Simulation summary

Task: estimate the r2SCAN+rVV10 result for a surface As atom (bonded to 3 Ga, and to Al of the adsorbate; 0.2 Å below the adsorbate-free surface's top heavy atom) beside intact adsorbed AlMe2(OiPr) on bare (110) face of GaAs (adsorbed at an areal density of 0.74/nm²).
Answer: shortest bond length As-Ga 2.42 Å, longest bond length As-Ga 2.47 Å and bond length As-Al (to the adsorbate) 2.60 Å